Simulation summary

trigonal Ga2Mn2Si (P-3m1) by r2SCAN meta-GGA (remark: the magnetic order is undecided) -> magnetic moment 0.9 μB per atom
monoclinic CoGe2Sc2 (C2/m) by r2SCAN meta-GGA -> magnetic moment 0.0 μB per atom